Calculated properties

PBE gives LaSi2NbO8 (I-4m2) (+1.5% biaxial strain in the (001) plane) a relative change in the (001) interplanar spacing of -0.782 %.